formula, case, theory, remark, result
Si(NH₂)₃⁺ → NH₂⁺ + Si(NH₂)₂ (gas phase), -, ωB97M-V//ωB97X-D3(BJ), not checked against measurements, dissociation energy at 0 K 8.15 eV
Ge(100)-(2×1) surface with one OH and one H per dimer (all OH on the same side of the dimer row), "etch step (*Ge)2(*GeH)Ge(OH) + HCl(g) → (*Ge)2(*GeH)GeCl + H2O(g) (HCl replacing OH), at the Ge that starts bonded to O at 1.80, Ge at 2.44, Ge at 2.45 and Ge at 2.52 Å, whose 1.80 Å bond breaks, 1.28 nm² cell", transition-state theory on HSE06-D3(BJ)//r²SCAN+rVV10 with a ωB97M-V cluster correction, r2SCAN+rVV10 missed its lab check on barriers; a higher saddle may lie on the way; the saddle covers only a later part of the step, "log10 of the rate of crossing the barrier in s⁻¹ (from the gas at 1 Torr, per free site, 600 °C) 4.3; log10 of the rate constant of crossing the barrier in s⁻¹ (from the start of the path, 25 °C) 10.3; log10 of the rate constant of crossing the barrier in s⁻¹ (from the start of the path, 250 °C) 11.4; log10 of the rate constant of crossing the barrier in s⁻¹ (from the start of the path, 600 °C) 12.0"